Calculated properties

HSE06 on r2SCAN geometries run on amorphous 1:3:6 indium-gallium-zinc oxide, O atom (bonded to 2 Ga and 1 Zn; 2.99 Å from the defect) at an O vacancy (charge +2; the missing O was bonded to 1 Ga and 2 Zn; nearest metals Zn at 2.3 Å, Zn at 2.4 Å, Zn at 2.9 Å, Ga at 3.0 Å and Ga at 3.1 Å) (remark: such values missed their lab check; a learned potential made the glass; includes a lasting rearrangement of the glass) finished: quadrupole coupling C_Q of ¹⁷O = 4.83 MHz
r2SCAN run on Ar solute at a Σ17 [001](410) symmetric tilt GB in fcc Cu, areal solute density 1/0.79 nm⁻² (remark: only its sign was checked against measurements) finished: Rice-Wang change in the work of separation per solute atom (negative if embrittling) (solute left where the cleavage finds it) = -3.47 eV, change in the work of separation per area (solute left where the cleavage finds it) = -0.70 J/m²
rev-vdW-DF2 run on Ru(Me-amd)2(CO)2 adsorbed on Ru(0001) precovered with 1.3 Me-amd per nm², 1.59 nm² cell, Me-amd: N,N'-dimethylacetamidinate (remark: the search may have missed a lower arrangement of the layer) finished: longest Ru-C bond length within the adsorbate = 2.16 Å, longest C-O bond length within the adsorbate = 1.21 Å
PBEsol run on Zn at the coincidence heterointerface of Rh(111) on Si-terminated 3C-SiC(111), solute coverage 1 atom per 0.75 nm², 4:3 coincidence cell, 30° rotation, SiC strained 0.7% and 0.7% (remark: the same calculation in r2SCAN missed its lab check; an idealized interface, with no sites tried inside the SiC; the conductor would break within itself first) finished: Rice-Wang change in the work of separation per solute atom (negative if embrittling) (solute on the Rh fracture surface) = -0.50 eV
LAK on r2SCAN geometries run on In2O3 in the amorphous state, In atom (bonded to 4 O; 3.12 Å from the defect) at interstitial H (charge -1; as H on metal; nearest metals In at 1.9 Å, In at 2.8 Å, In at 2.8 Å, In at 3.1 Å and In at 3.5 Å) (remark: such values missed their lab check, which had only other elements; a learned potential made the glass; usually not the lowest form at this charge) finished: quadrupole coupling C_Q of ¹¹⁵In = -191 MHz
rev-vdW-DF2 run on CH3CH(CH3)OH* dissociation to CH3CH(CH3)O* + H* on N(CH3)2/Mo(110) with 4.5 N(CH3)2 species/nm², A = 1.12 nm² (remark: this method missed its lab check on clean surfaces' barriers; the layer rearranges into a higher form than its reference, and a lower one may exist) finished: activation barrier from the adsorbed reactant = 0.43 eV
r2SCAN run on Ge (Fd-3m, No. 227), ordered alloy formed by replacing 1 out of every 16 Ge atoms with Be, Ge15Be (F-43m), uncharged cell (remark: good to about 1 Å³) finished: volume change per Be atom (from the pure host) = -11.1 Å³
r2SCAN+rVV10 run on Cl-terminated Si(100)-(2×1) (one Cl per dimer atom), etch step (*Si)2(*SiCl)SiCl → the surface without it + SiCl2(g) (SiCl2 leaving, with its neighbour's Cl; doped with P; P in place of a subsurface Si, two bonds from the site), in-plane cell area of 1.18 nm² (remark: this method missed its lab check on barriers; a state is metallic, and so sensitive to the k-mesh; for the first to leave a perfect terrace; for very heavy doping, and the dopant's effect is uncertain by about 0.1 eV; the products lie above the transition state; the saddle covers only part of the step) finished: activation barrier = 3.77 eV, overall barrier (largest rise from any state to a later one, desorption included) = 4.89 eV
transition-state theory with Eckart tunneling on PW6B95-D3(BJ)//ωB97X-D3(BJ) run on insertion channel of the gas-phase SiHCl + SiH2I2 reaction leading to SiH2ClSiHI2 (remark: the same calculation in ωB97M-V missed its lab check on rates; may be far slower at low pressure) finished: log10 of the rate constant in cm³ molecule⁻¹ s⁻¹ (100 °C, high-pressure limit) = -12.4, log10 of the rate constant in cm³ molecule⁻¹ s⁻¹ (200 °C, high-pressure limit) = -12.9, log10 of the rate constant in cm³ molecule⁻¹ s⁻¹ (300 °C, high-pressure limit) = -13.1, log10 of the rate constant in cm³ molecule⁻¹ s⁻¹ (400 °C, high-pressure limit) = -13.3
rev-vdW-DF2 on r2SCAN+rVV10 geometries run on one Cl atom on free-standing graphene with a divacancy whose 4 rim atoms are replaced by N and O in turn (remark: r2SCAN+rVV10 missed the one such barrier measured; bonds of the sheet break open; the atom probably desorbs more easily than it passes; partly strain, at r2SCAN+rVV10's lattice constant) finished: barrier to pass through the sheet from where it lands = 2.56 eV
ωB97M-V//ωB97X-D3(BJ) run on homogeneous gas reaction In(CH3)3 + Br → In(CH2)(CH3)2 + HBr (abstraction by Br) finished: reaction enthalpy at 298 K = 60.7 kJ/mol, Gibbs energy of reaction at 100 °C and 1 bar = 49.4 kJ/mol, Gibbs energy of reaction at 200 °C and 1 bar = 45.7 kJ/mol, Gibbs energy of reaction at 300 °C and 1 bar = 41.9 kJ/mol, Gibbs energy of reaction at 400 °C and 1 bar = 37.9 kJ/mol
r2SCAN+rVV10 on rev-vdW-DF2 geometries run on clean rutile SnO2(110), ordered monolayer of the alcohol C12H26O (R-OH → RO* + H*, R = dodecyl, H* on a surface anion), molecular coverage 4.66 nm⁻², 2 per periodic cell (remark: not checked against measurements; sensitive to the slab's thickness; protons moved, so the layer isn't quite the equation's product) finished: reaction energy per molecule (from the uncoated surface and the gas, negative if favourable) = -2.47 eV